formula, space group, system, functional, result
LaSr2NaSe4, "P2/m, No. 10", "under biaxial strain of -1.5% in the (001) plane, other dimensions fixed", DFT (PBEsol), total (electronic + ionic) dielectric constant 13.3
ordered Cd0.5Hg0.5S0.25Se0.25Te0.5, "Amm2, No. 38", -, r2SCAN0, V/N 30.7 Å3/atom